Computed values

Compound & Space group & Method & Remark & Photon energy at which the direct absorption coefficient reaches 1 μm⁻¹ [eV] & Calculated absorption onset energy minus bandgap [eV] & Photon energy at which the direct absorption coefficient reaches 10 μm⁻¹ [eV] & Direct contribution to the absorption coefficient at 589 nm [per μm] & Theoretical maximum power conversion efficiency of a 0.5 μm thick solar cell from direct absorption [%] \\
\hline
KBeP & C2/m, no. 12 & r2SCAN shifted to the HSE06 gap & - & 3.03 & 0.27 & 3.10 & 0.00 & 4.7 \\
ZnSnTeO6 & P321 & r2SCAN shifted to the HSE06 gap & - & 3.81 & 0.39 & 4.96 & 0.00 & 0.3 \\
Ra2PbThO6 & R-3, no. 148 & r2SCAN shifted to the HSE06 gap & - & 4.30 & 0.64 & 4.41 & 0.00 & 0.0 \\
K9Sm3Si12O32F2 & P-1, no. 2 & r2SCAN shifted to the HSE06 gap & 4f levels left out & 6.93 & 0.60 & 8.20 & 0.00 & 0.0 \\
beta-trilithium phosphate & Pmn21, no. 31 & r2SCAN shifted to the HSE06 gap & - & 8.77 & 0.76 & 9.31 & 0.00 & 0.0 \\
sodium trisilicate (Na2Si3O7) & P21/c, no. 14 & r2SCAN shifted to the HSE06 gap & - & 6.32 & 0.18 & 8.08 & 0.00 & 0.0 \\
Cs3V4O8(TeO3)2Cl & Pnnm, no. 58 & r2SCAN+U shifted to the HSE06 gap & - & 3.41 & 0.03 & 3.50 & 0.00 & 1.5 \\
KLiMoO4·H2O & Pbca & r2SCAN shifted to the HSE06 gap & - & 6.13 & 0.05 & 6.19 & 0.00 & 0.0 \\
NaBaNdSi3O9 & P212121 & r2SCAN shifted to the HSE06 gap & 4f levels left out & 7.20 & 0.57 & 7.80 & 0.00 & 0.0 \\
C10H7F3N2O2S & P-1, no. 2 & r2SCAN+rVV10 shifted to the HSE06 gap & - & 3.62 & 0.01 & 3.62 & 0.00 & 0.8 \\
RbLiHgF4 & P21/m, no. 11 & r2SCAN shifted to the HSE06 gap & - & 5.20 & 0.69 & 5.62 & 0.00 & 0.0 \\
RbSO3F & Pnma, no. 62 & r2SCAN shifted to the HSE06 gap & - & 8.73 & 1.38 & 9.81 & 0.00 & 0.0 \\
La13Gd3O24 & P1, no. 1 & r2SCAN shifted to the HSE06 gap & - & 5.26 & 0.21 & 5.72 & 0.00 & 0.0 \\
NaAc(SO4)2 & P-1 & r2SCAN shifted to the HSE06 gap & - & 8.57 & 0.78 & 8.90 & 0.00 & 0.0 \\
Li2ScAlS4 & Imma, no. 74 & r2SCAN shifted to the HSE06 gap & - & 2.87 & 0.12 & 3.56 & 0.00 & 6.1 \\
formic acid (CH2O2) & Pna21, no. 33 & r2SCAN+rVV10 shifted to the HSE06 gap & - & 7.23 & 0.29 & 7.86 & 0.00 & 0.0 \\
C12H6N4O2S2 & P21/c, no. 14 & r2SCAN+rVV10 shifted to the HSE06 gap & - & 2.76 & 0.00 & 2.77 & 0.00 & 7.7 \\
Sm(IO3)3·2H2O & P-1, no. 2 & r2SCAN+rVV10 shifted to the HSE06 gap & 4f levels left out & 5.22 & 0.10 & 5.46 & 0.00 & 0.0 \\
magnesium niobate (MgNb2O6) & P42/mnm, no. 136 & r2SCAN shifted to the HSE06 gap & - & 4.15 & 0.57 & 4.20 & 0.00 & 0.0 \\
MnOF & C2/m & r2SCAN+U shifted to the HSE06 gap & - & 3.50 & 0.47 & 4.49 & 0.00 & 1.1 \\
PbCrF4 & I4/mcm, no. 140 & r2SCAN+U shifted to the HSE06 gap & - & 4.18 & 0.85 & 6.81 & 0.00 & 0.0 \\
K2(PF6)F2 & C2/m, no. 12 & r2SCAN shifted to the HSE06 gap & - & 4.63 & 0.27 & 5.35 & 0.00 & 0.0 \\
TlPbRhF6 & P-31c & r2SCAN shifted to the HSE06 gap & - & 3.90 & 0.02 & 4.15 & 0.00 & 0.1 \\
PbAl2Si2O8 & C2/c, no. 15 & r2SCAN shifted to the HSE06 gap & - & 6.16 & 0.21 & 6.37 & 0.00 & 0.0 \\
Na5VO4F2 & Amm2 & r2SCAN shifted to the HSE06 gap & - & 5.61 & 0.00 & 5.80 & 0.00 & 0.0 \\
CaPaCl6 & R-3, no. 148 & r2SCAN+rVV10 shifted to the HSE06 gap & - & 4.74 & 1.39 & 6.49 & 0.00 & 0.3 \\
C8H6BrNS2 & P21 & r2SCAN+rVV10 shifted to the HSE06 gap & - & 4.02 & 0.27 & 4.02 & 0.00 & 0.0 \\
Rb2Pa(BO3)2 & R-3m, no. 166 & r2SCAN shifted to the HSE06 gap & - & 3.75 & 0.91 & 6.97 & 0.00 & 1.3 \\
RbKH2Br4 & I422 & r2SCAN+rVV10 shifted to the HSE06 gap & - & 5.76 & 0.02 & 6.48 & 0.00 & 0.0 \\
RbKHgCl4 & P21/m, no. 11 & r2SCAN+rVV10 shifted to the HSE06 gap & - & 4.15 & 0.03 & 4.64 & 0.00 & 0.0 \\
Mg4CoO5 & P-1, no. 2 & r2SCAN+U shifted to the HSE06 gap & - & 4.48 & 0.01 & 6.47 & 0.00 & 0.0 \\
C16H10ClN3O2Zn & P21/m, no. 11 & r2SCAN+rVV10 shifted to the HSE06 gap & - & 3.51 & 0.15 & 3.59 & 0.00 & 1.2 \\